Relaxed structures from a DFT study of an N vacancy near the interface of Si3N4 on Si(001)

They can include metastable forms and reference structures, such as a clean host or a free molecule. Learned potentials proposed many of the starting structures, and made any amorphous part.

A reaction's end (H19N71Si163, charge +2), relaxed in r2SCAN:
253
Lattice="11.5491 0 0 0 11.5491 0 0.5542 0.4135 28.1478" pbc="T T T"
Si 6.59 8.973 0.039
N 6.642 3.627 0.062
N 6.603 10.663 0.12
N 11.399 4.824 0.165
H 0.714 2.183 0.364
H 0.199 5.749 0.389
N 4.22 0.286 0.542
Si 9.765 0.403 0.76
Si 9.742 8.436 0.934
Si 9.87 4.469 0.989
Si 2.587 0.117 1.166
Si 3.351 4.059 1.302
Si 2.949 7.947 1.38
Si 5.701 11.472 1.388
Si 5.726 3.888 1.526
Si 5.316 7.912 1.611
Si 9.988 2.329 2.25
Si 2.411 2.142 2.433
Si 9.861 6.37 2.366
Si 2.43 5.948 2.486
Si 9.7 10.171 2.487
Si 6.043 5.944 2.65
Si 2.255 9.835 2.615
Si 6.122 1.913 2.679
Si 5.801 9.77 2.961
Si 0.355 2.256 3.679
Si 0.316 6.094 3.669
Si 8.141 2.154 3.812
Si 0.173 9.946 3.765
Si 8.036 6.136 3.852
Si 4.171 2.012 4.006
Si 7.905 9.917 3.98
Si 4.161 5.956 4.065
Si 3.928 9.857 4.256
Si 0.276 0.327 5.144
Si 8.017 4.123 5.148
Si 0.272 4.164 5.093
Si 0.26 7.977 5.134
Si 8.003 0.304 5.301
Si 4.129 3.993 5.314
Si 7.966 7.97 5.304
Si 4.074 7.859 5.436
Si 4.067 0.243 5.505
Si 9.925 4.111 6.522
Si 9.941 0.249 6.611
Si 2.14 4.081 6.565
Si 6.101 4.08 6.581
Si 2.089 7.919 6.641
Si 9.922 7.934 6.582
Si 2.077 0.262 6.693
Si 6.082 0.261 6.698
Si 6.053 7.938 6.674
Si 9.893 2.209 7.935
Si 9.886 6.004 7.945
Si 2.097 2.207 7.994
Si 6.047 2.203 8.005
Si 2.117 5.984 7.964
Si 6.033 5.985 7.976
Si 2.124 9.839 7.997
Si 9.915 9.844 7.974
Si 6.051 9.851 8.019
Si 4.067 2.196 9.3
Si 7.983 2.2 9.328
Si 0.225 5.979 9.348
Si 4.067 6 9.29
Si 7.958 5.995 9.319
Si 4.08 9.819 9.318
Si 0.205 2.2 9.368
Si 0.24 9.796 9.39
Si 7.976 9.808 9.352
Si 0.221 0.228 10.65
Si 4.06 0.227 10.601
Si 7.948 0.237 10.621
Si 4.04 4.108 10.679
Si 7.928 4.107 10.722
Si 4.059 7.887 10.701
Si 7.926 7.872 10.736
Si 0.216 4.106 10.753
Si 0.233 7.862 10.762
Si 5.992 0.252 11.924
Si 2.154 0.234 11.972
Si 5.954 4.115 12.041
Si 9.848 11.707 11.985
Si 2.157 4.112 12.101
Si 9.841 4.106 12.099
Si 9.842 7.811 12.114
Si 2.169 7.852 12.132
Si 5.963 7.854 12.092
Si 9.828 2.093 13.275
Si 5.9 2.152 13.307
Si 2.102 9.877 13.332
Si 6.005 9.889 13.268
Si 2.171 2.134 13.353
Si 9.824 9.786 13.356
Si 5.908 5.937 13.553
Si 9.828 5.945 13.597
Si 2.172 5.954 13.607
Si 7.864 2.035 14.531
Si 11.755 2.039 14.599
Si 4.076 10.024 14.576
Si 7.88 9.743 14.676
Si 11.736 9.783 14.717
Si 4.044 2.21 14.797
Si 7.828 5.855 14.919
Si 11.788 5.932 14.987
Si 4.052 5.931 15.118
Si 7.86 11.723 15.91
Si 4.134 8.216 15.972
Si 11.638 11.734 16.01
Si 4.02 0.284 16.114
Si 7.863 3.752 16.078
Si 11.715 3.803 16.098
Si 7.78 7.869 16.141
Si 11.846 7.98 16.241
Si 3.996 3.812 16.579
H 9.608 9.784 17.128
Si 9.684 0.675 17.288
Si 9.789 3.156 17.281
Si 9.745 8.296 17.308
Si 2.368 8.668 17.397
Si 6.03 11.695 17.389
Si 1.994 11.78 17.405
Si 5.91 8.518 17.477
Si 6.163 3.213 17.647
Si 1.798 3.3 17.736
N 6.08 10.128 18.169
N 2.089 10.234 18.245
N 6.271 1.54 18.445
N 1.609 1.628 18.471
N 2.774 7.416 18.54
N 5.65 7.367 18.748
N 9.785 3.991 18.865
N 6.631 4.322 18.945
N 1.322 4.51 18.935
H 6.401 6.692 18.864
H 11.585 7.158 18.871
H 6.769 10.093 18.932
N 4.005 5.074 19.432
Si 4.175 6.806 19.414
N 11.108 9.862 19.44
Si 9.903 11.124 19.407
Si 1.348 7.306 19.526
Si 9.797 8.683 19.618
Si 8.207 4.047 19.669
Si 11.311 4.241 19.753
Si 1.222 10.123 19.786
Si 0.754 1.348 20.046
N 8.722 10.046 20.118
N 10.641 0.847 20.223
Si 6.393 1.661 20.217
Si 5.351 4.276 20.193
Si 2.458 4.866 20.265
H 10.017 1.628 20.394
N 1.625 8.707 20.536
N 7.799 2.595 20.604
N 0.468 2.908 20.639
N 5.075 2.675 20.685
N 1.73 6.306 20.804
H 3.987 10.217 20.844
N 1.564 11.512 20.788
N 9.254 7.722 20.974
N 8.357 5.024 21.084
H 6.062 8.605 21.06
N 4.149 7.13 21.193
N 10.92 5.05 21.264
N 5.96 0.534 21.5
Si 2.57 7.692 21.517
H 6.484 5.759 21.629
Si 8.302 9.168 21.585
N 5.755 5.058 21.684
Si 9.556 6.118 21.689
N 6.58 9.188 21.717
N 3.06 4.33 21.814
N 3.961 10.348 21.857
Si 11.204 3.464 22.028
Si 8.248 3.569 21.992
Si 4.852 1.772 22.147
Si 4.259 5.656 22.242
Si 2.627 11.423 22.208
Si 5.664 10.539 22.28
N 3.141 1.525 22.353
N 9.738 2.765 22.376
H 11.528 8.699 22.457
H 10.948 11.49 22.724
Si 2.453 3.049 22.821
N 11.249 7.905 23.024
N 2.385 8.001 23.105
N 0.765 2.987 23.189
N 8.903 9.473 23.221
N 9.203 6.371 23.43
N 7.928 3.761 23.705
N 10.824 11.439 23.736
N 8.17 0.888 23.799
N 5.414 2.032 23.805
Si 9.764 8.026 23.822
N 2.049 10.744 23.754
Si 9.043 2.362 23.878
Si 1.056 7.359 23.894
N 1.285 5.714 24.023
N 4.168 5.872 23.956
N 5.997 10.794 23.998
Si 9.167 11.023 24.128
H 4.407 7.866 24.288
Si 2.632 9.173 24.297
Si 6.55 0.856 24.413
N 3.02 3.463 24.365
H 0.522 5.21 24.474
Si 8.294 5.277 24.497
Si 2.734 5.132 24.714
N 4.266 8.782 24.706
Si 0.725 11.432 24.68
Si 11.891 2.668 24.8
N 6.941 6.228 24.959
N 10.188 2.409 25.078
Si 4.411 2.759 25.063
Si 5.392 5.572 25.126
N 1.368 8.351 25.297
Si 5.53 9.731 25.288
N 1.237 1.372 25.377
N 10.063 8.334 25.543
N 11.825 4.048 25.825
N 8.78 10.793 25.816
N 5.09 4.083 25.919
N 8.997 4.799 26.041
N 11.854 10.642 26.099
N 6.59 1.003 26.164
N 3.889 1.61 26.23
Si 10.213 3.65 26.233
Si 11.637 8.961 26.229
N 6.958 8.799 26.301
Si 8.796 9.182 26.328
N 2.649 5.262 26.447
Si 6.68 7.035 26.507
N 4.788 10.531 26.568
Si 2.256 1.514 26.75
N 5.089 6.478 26.658
Si 5.058 0.609 26.968
H 4.019 10.037 26.998
Si 8.03 11.923 26.987
Si 1.317 4.424 27.117
Si 4.212 5.055 27.167
H 10.222 3.249 27.646
N 1.804 2.882 27.699
Si 8.479 5.054 27.702
N 7.756 6.588 27.73
Si 12.033 10.979 27.78
N 9.101 1.276 27.866
N 2.083 11.756 27.927
H 7.317 3.055 27.99
H 8.394 7.315 28.036
N 8.865 9 28.049
N 11.629 9.178 28.002
H 3.084 8.403 28.099

A reaction's end (H19N71Si163, charge +2), relaxed in r2SCAN:
253
Lattice="11.5491 0 0 0 11.5491 0 0.5542 0.4135 28.1478" pbc="T T T"
H 7.798 6.895 -0.002
Si 6.538 8.956 0.007
N 6.432 10.656 0.015
N 6.957 3.507 0.107
N 11.409 5.026 0.102
H 0.077 6.009 0.221
N 4.162 0.193 0.595
Si 9.707 0.447 0.808
Si 2.603 3.598 0.992
Si 9.939 4.56 0.991
Si 9.703 8.476 0.972
Si 2.815 7.806 1.307
Si 2.537 11.554 1.255
Si 5.927 3.767 1.416
Si 5.656 11.386 1.432
Si 5.2 7.864 1.52
Si 10.001 2.37 2.207
Si 2.183 5.735 2.303
Si 9.779 6.401 2.367
Si 5.888 5.881 2.533
Si 9.649 10.206 2.492
Si 2.346 1.92 2.62
Si 2.168 9.684 2.602
Si 6.041 1.827 2.667
Si 5.755 9.66 2.944
Si 0.263 2.198 3.746
Si 0.21 6.063 3.674
Si 8.107 2.167 3.76
Si 7.91 6.059 3.788
Si 0.11 9.899 3.78
Si 3.973 5.787 3.897
Si 7.856 9.852 3.969
Si 4.152 1.954 4.07
Si 3.863 9.753 4.221
Si 0.206 4.13 5.101
Si 7.944 4.09 5.133
Si 0.193 7.931 5.133
Si 0.211 0.259 5.169
Si 7.913 0.267 5.251
Si 4.064 3.947 5.315
Si 3.965 7.721 5.326
Si 7.871 7.895 5.26
Si 4.016 0.135 5.498
Si 9.854 4.077 6.519
Si 9.852 0.206 6.593
Si 2.074 4.045 6.568
Si 6.036 4.047 6.574
Si 5.945 7.849 6.61
Si 2.034 7.856 6.618
Si 9.838 7.86 6.553
Si 2.027 0.214 6.695
Si 6.023 0.205 6.694
Si 9.83 2.168 7.92
Si 9.831 5.959 7.946
Si 9.833 9.782 7.94
Si 2.052 2.166 7.99
Si 5.989 2.161 7.991
Si 2.069 5.943 7.965
Si 5.982 5.945 7.971
Si 2.079 9.777 7.978
Si 5.982 9.77 7.979
Si 4.018 2.166 9.302
Si 7.925 2.162 9.32
Si 11.728 5.94 9.345
Si 4.02 5.965 9.293
Si 7.903 5.958 9.318
Si 4.03 9.784 9.31
Si 7.905 9.752 9.332
Si 11.701 2.161 9.355
Si 11.73 9.753 9.357
Si 4.026 0.194 10.599
Si 7.904 0.192 10.602
Si 11.726 0.184 10.63
Si 4.008 4.079 10.687
Si 7.893 4.076 10.72
Si 11.728 4.069 10.75
Si 7.886 7.832 10.738
Si 4.025 7.855 10.703
Si 11.737 7.825 10.752
Si 5.96 0.228 11.921
Si 2.113 0.209 11.961
Si 5.924 4.091 12.046
Si 9.808 11.676 11.97
Si 2.121 4.086 12.103
Si 9.807 4.078 12.097
Si 2.129 7.837 12.126
Si 5.929 7.837 12.1
Si 9.806 7.79 12.111
Si 5.891 2.131 13.313
Si 9.814 2.063 13.269
Si 2.081 9.86 13.334
Si 5.984 9.876 13.278
Si 2.153 2.107 13.356
Si 9.803 9.762 13.358
Si 2.148 5.937 13.605
Si 5.89 5.919 13.559
Si 9.809 5.924 13.597
Si 7.861 2.022 14.53
Si 11.735 2.023 14.596
Si 4.054 10.023 14.575
Si 7.868 9.74 14.679
Si 11.715 9.779 14.718
Si 4.033 2.191 14.791
Si 7.816 5.849 14.921
Si 11.77 5.927 14.989
Si 4.034 5.93 15.116
Si 7.854 11.721 15.923
Si 4.127 8.221 15.978
Si 11.648 11.725 16.023
Si 4.017 0.28 16.129
Si 7.875 3.745 16.076
Si 11.724 3.793 16.097
Si 7.77 7.868 16.148
Si 11.846 7.977 16.249
Si 4.002 3.806 16.568
H 9.614 9.786 17.14
Si 9.687 0.679 17.283
Si 9.804 3.153 17.28
Si 9.742 8.295 17.303
Si 2.365 8.677 17.401
Si 6.032 11.698 17.386
Si 1.997 11.784 17.404
Si 5.911 8.532 17.474
Si 6.177 3.22 17.637
Si 1.815 3.306 17.73
N 6.079 10.135 18.188
N 2.114 10.242 18.266
N 1.632 1.638 18.487
N 6.284 1.55 18.454
N 2.779 7.431 18.56
H 6.394 6.676 18.821
N 5.664 7.381 18.759
N 9.816 3.994 18.877
N 6.659 4.333 18.946
N 1.348 4.52 18.945
H 11.584 7.168 18.903
H 6.825 10.1 18.894
Si 4.188 6.831 19.414
N 11.129 9.884 19.448
Si 9.928 11.153 19.398
N 4.028 5.097 19.451
Si 1.356 7.32 19.539
Si 9.822 8.706 19.607
Si 8.236 4.063 19.665
Si 11.34 4.249 19.759
Si 1.242 10.138 19.79
Si 0.781 1.364 20.046
N 8.746 10.072 20.119
N 10.668 0.867 20.234
Si 6.424 1.685 20.205
Si 5.385 4.302 20.186
Si 2.48 4.884 20.267
H 10.046 1.656 20.372
N 7.831 2.613 20.615
N 1.627 8.722 20.559
N 5.109 2.704 20.697
N 0.512 2.923 20.663
N 1.75 6.32 20.821
N 1.586 11.527 20.809
H 3.989 10.21 20.861
N 9.296 7.756 20.989
H 6.135 8.657 21.015
N 8.393 5.042 21.086
N 4.164 7.162 21.205
N 10.953 5.064 21.279
N 5.993 0.563 21.508
Si 2.58 7.708 21.526
H 6.523 5.786 21.615
Si 8.347 9.209 21.583
N 5.794 5.086 21.681
Si 9.589 6.145 21.679
N 6.62 9.207 21.725
N 3.095 4.365 21.831
N 3.987 10.379 21.87
Si 11.25 3.483 22.041
Si 8.294 3.584 21.989
Si 4.875 1.79 22.131
Si 4.298 5.692 22.22
Si 2.652 11.454 22.21
Si 5.698 10.562 22.259
N 3.171 1.558 22.368
N 9.784 2.784 22.391
H 11.562 8.707 22.427
Si 2.501 3.087 22.827
H 11.037 11.556 22.787
N 11.283 7.957 23.049
N 2.401 8.048 23.116
N 0.819 3.018 23.221
N 8.951 9.532 23.23
N 9.242 6.414 23.422
N 7.975 3.789 23.714
N 8.22 0.928 23.835
N 5.424 2.029 23.826
Si 9.793 8.074 23.824
N 2.108 10.816 23.801
N 10.9 11.508 23.798
Si 9.101 2.4 23.894
N 4.218 5.909 23.944
Si 1.081 7.414 23.917
N 1.323 5.764 24.048
N 6.045 10.813 23.979
H 4.445 7.904 24.179
Si 9.231 11.066 24.151
Si 2.662 9.218 24.305
Si 6.589 0.867 24.409
N 3.073 3.508 24.388
H 0.551 5.24 24.441
Si 8.357 5.314 24.474
Si 2.788 5.198 24.713
N 4.301 8.779 24.671
Si 11.974 2.71 24.833
Si 0.808 11.505 24.755
Si 4.489 2.837 25.037
N 7.001 6.261 24.954
N 10.268 2.452 25.082
Si 5.446 5.633 25.102
Si 5.541 9.749 25.237
N 1.394 8.41 25.322
N 1.338 1.464 25.519
N 10.084 8.381 25.558
N 8.817 10.832 25.842
N 5.168 4.139 25.915
N 11.914 4.053 25.892
N 9.096 4.857 26.004
N 11.893 10.702 26.141
N 6.594 1.016 26.154
Si 10.28 3.681 26.239
N 6.963 8.836 26.287
Si 11.655 9.021 26.251
N 2.729 5.413 26.44
Si 8.818 9.222 26.35
N 4.665 10.586 26.424
N 4.012 1.813 26.492
Si 6.747 7.07 26.488
N 5.155 6.531 26.655
H 3.996 10.029 26.939
Si 2.233 1.701 26.973
Si 8.018 11.937 26.993
Si 5.173 0.499 27.065
Si 1.375 4.595 27.12
H 4.323 2.496 27.194
Si 4.296 5.128 27.165
H 10.227 3.234 27.629
Si 8.637 5.106 27.667
N 7.799 6.577 27.712
Si 11.973 11.054 27.821
N 8.994 1.306 27.94
N 2.081 3.209 27.885
H 2.995 8.391 28.02
N 11.586 9.238 28.022
N 2.017 11.881 28.013
H 7.838 2.942 28.143
N 8.818 9.041 28.072

A reaction's end (H19N71Si163, charge +2), relaxed in r2SCAN:
253
Lattice="11.5491 0 0 0 11.5491 0 0.5542 0.4135 28.1478" pbc="T T T"
H 7.377 2.514 0.015
Si 6.572 8.941 0.003
N 7.04 3.495 0.144
N 11.47 5.016 0.145
N 6.566 10.625 0.108
H 3.941 4.27 0.301
H 0.129 6.003 0.258
N 4.162 0.218 0.576
Si 9.703 0.455 0.786
Si 9.949 4.575 0.988
Si 9.72 8.475 0.955
Si 2.554 11.467 1.214
Si 2.01 3.384 1.309
Si 2.815 7.71 1.298
Si 5.644 11.354 1.395
Si 6.104 3.754 1.51
Si 5.209 7.835 1.503
Si 9.968 2.36 2.213
Si 2.15 5.684 2.379
Si 9.785 6.405 2.377
Si 9.628 10.205 2.475
Si 5.907 5.877 2.563
Si 2.158 9.606 2.572
Si 6.017 1.778 2.666
Si 2.252 1.683 2.764
Si 5.718 9.643 2.934
Si 0.178 6.041 3.724
Si 0.168 2.134 3.825
Si 8.08 2.149 3.777
Si 7.92 6.055 3.812
Si 0.093 9.868 3.76
Si 3.981 5.75 3.92
Si 7.831 9.838 3.951
Si 4.14 1.939 4.09
Si 3.837 9.719 4.215
Si 0.186 4.1 5.134
Si 7.935 4.076 5.147
Si 0.163 0.189 5.213
Si 0.177 7.923 5.154
Si 7.894 0.238 5.257
Si 4.051 3.921 5.341
Si 3.953 7.699 5.334
Si 7.863 7.896 5.269
Si 3.999 0.103 5.5
Si 9.834 4.052 6.544
Si 9.812 0.165 6.626
Si 2.06 4.023 6.589
Si 6.028 4.022 6.589
Si 2.024 7.837 6.628
Si 5.934 7.831 6.615
Si 9.822 7.849 6.571
Si 2.012 0.19 6.703
Si 6.005 0.177 6.7
Si 9.813 2.14 7.935
Si 2.039 2.141 8.002
Si 5.978 2.135 7.999
Si 2.054 5.927 7.978
Si 5.969 5.928 7.977
Si 9.816 5.944 7.957
Si 5.969 9.747 7.989
Si 2.069 9.757 7.99
Si 9.812 9.754 7.973
Si 4.007 2.148 9.309
Si 7.911 2.141 9.332
Si 7.889 5.943 9.327
Si 4.009 5.951 9.3
Si 4.019 9.767 9.32
Si 11.688 2.142 9.365
Si 11.713 5.926 9.355
Si 7.883 9.731 9.352
Si 11.721 9.736 9.37
Si 4.017 0.178 10.606
Si 7.893 0.174 10.614
Si 11.718 0.168 10.639
Si 3.998 4.065 10.692
Si 7.881 4.06 10.726
Si 4.014 7.84 10.711
Si 11.717 4.054 10.755
Si 7.871 7.813 10.753
Si 11.728 7.81 10.763
Si 5.951 0.217 11.929
Si 2.105 0.199 11.967
Si 9.8 11.664 11.975
Si 2.112 4.075 12.107
Si 5.914 4.08 12.051
Si 9.797 4.066 12.101
Si 2.12 7.826 12.133
Si 5.917 7.823 12.11
Si 9.796 7.778 12.118
Si 5.883 2.121 13.317
Si 9.807 2.052 13.27
Si 2.074 9.851 13.338
Si 5.977 9.866 13.283
Si 2.148 2.097 13.358
Si 9.796 9.753 13.362
Si 2.142 5.927 13.61
Si 5.881 5.908 13.566
Si 9.802 5.913 13.601
Si 7.854 2.014 14.529
Si 11.729 2.018 14.594
Si 4.047 10.019 14.576
Si 7.862 9.734 14.681
Si 11.708 9.775 14.719
Si 4.027 2.188 14.793
Si 7.81 5.842 14.924
Si 11.763 5.923 14.991
Si 4.027 5.924 15.121
Si 7.849 11.716 15.925
Si 4.123 8.219 15.976
Si 11.643 11.722 16.023
Si 4.016 0.277 16.128
Si 7.872 3.738 16.072
Si 11.723 3.789 16.092
Si 7.771 7.863 16.148
Si 11.841 7.975 16.25
Si 4 3.804 16.569
H 9.613 9.789 17.131
Si 9.684 0.679 17.282
Si 9.803 3.151 17.274
Si 9.741 8.299 17.305
Si 2.36 8.681 17.395
Si 6.029 11.697 17.389
Si 1.994 11.787 17.398
Si 5.911 8.531 17.466
Si 6.176 3.215 17.634
Si 1.816 3.309 17.723
N 6.076 10.131 18.186
N 2.112 10.247 18.26
N 6.282 1.55 18.454
N 1.633 1.643 18.477
N 2.774 7.436 18.551
N 5.666 7.374 18.741
H 6.385 6.656 18.787
N 9.817 3.998 18.864
N 6.661 4.336 18.933
N 1.348 4.53 18.931
H 11.582 7.177 18.906
H 6.817 10.095 18.898
N 4.029 5.102 19.437
Si 4.187 6.836 19.398
N 11.131 9.894 19.446
Si 9.929 11.161 19.399
Si 1.356 7.331 19.538
Si 9.823 8.718 19.607
Si 8.238 4.069 19.654
Si 11.343 4.254 19.744
Si 1.245 10.15 19.788
Si 0.787 1.371 20.04
N 8.747 10.083 20.119
N 10.673 0.876 20.227
Si 6.426 1.69 20.208
Si 5.387 4.306 20.175
Si 2.479 4.893 20.255
H 10.052 1.664 20.375
N 7.837 2.62 20.603
N 0.518 2.931 20.65
N 1.631 8.734 20.553
N 5.118 2.713 20.698
N 1.756 6.332 20.817
N 1.595 11.539 20.804
H 4.003 10.228 20.87
N 9.301 7.767 20.986
H 6.127 8.666 21.04
N 8.402 5.051 21.072
N 4.17 7.179 21.18
N 10.961 5.072 21.26
N 6.006 0.575 21.514
Si 2.589 7.726 21.518
H 6.525 5.809 21.582
Si 8.348 9.221 21.587
N 5.801 5.105 21.659
Si 9.602 6.152 21.661
N 6.623 9.221 21.737
N 3.101 4.377 21.813
N 3.996 10.398 21.878
Si 11.257 3.493 22.027
Si 8.306 3.591 21.974
Si 4.896 1.809 22.15
Si 4.3 5.707 22.186
Si 2.661 11.477 22.211
Si 5.706 10.581 22.276
N 3.184 1.576 22.367
N 9.793 2.784 22.375
H 11.593 8.747 22.422
Si 2.514 3.105 22.822
H 11.024 11.572 22.782
N 11.312 7.991 23.037
N 2.425 8.077 23.109
N 0.828 3.046 23.209
N 8.959 9.544 23.23
N 9.294 6.42 23.406
N 7.994 3.807 23.697
N 5.444 2.059 23.827
Si 9.82 8.091 23.806
N 2.104 10.842 23.798
N 10.893 11.528 23.793
N 8.224 0.947 23.855
Si 9.109 2.413 23.884
N 4.226 5.938 23.901
Si 1.105 7.442 23.909
N 6.052 10.838 23.995
N 1.348 5.794 24.052
H 4.452 7.944 24.21
Si 9.23 11.082 24.162
Si 2.675 9.251 24.3
Si 6.589 0.894 24.431
N 3.078 3.531 24.378
H 0.57 5.267 24.426
Si 8.398 5.325 24.446
Si 2.813 5.209 24.692
N 4.307 8.829 24.687
Si 0.799 11.533 24.748
Si 11.984 2.741 24.821
N 7.048 6.289 24.886
Si 5.497 5.646 24.998
N 10.279 2.495 25.064
Si 4.465 2.812 25.074
N 1.415 8.427 25.319
Si 5.556 9.785 25.266
N 1.292 1.484 25.525
N 10.107 8.391 25.542
N 5.218 4.163 25.843
N 11.933 4.088 25.891
N 8.826 10.844 25.856
N 9.114 4.876 25.992
N 11.892 10.712 26.129
N 6.579 1.017 26.186
Si 10.299 3.703 26.232
Si 11.67 9.032 26.239
N 3.928 1.751 26.336
N 6.998 8.843 26.275
Si 8.839 9.226 26.337
N 2.779 5.376 26.446
Si 6.774 7.084 26.421
N 5.176 6.584 26.534
N 4.757 10.584 26.519
Si 2.303 1.684 26.913
Si 5.046 0.638 26.993
Si 4.39 5.167 27.024
H 4.018 10.05 26.957
Si 8.004 11.941 27.014
Si 1.407 4.605 27.113
H 10.254 3.264 27.627
Si 8.658 5.125 27.648
N 7.772 6.564 27.687
Si 11.984 11.068 27.803
N 9.007 1.347 27.911
N 2.035 3.193 27.926
H 2.968 8.273 28.018
N 11.606 9.248 28.015
N 2.03 11.88 27.989
H 8.34 7.307 28.092
N 8.849 8.981 28.052
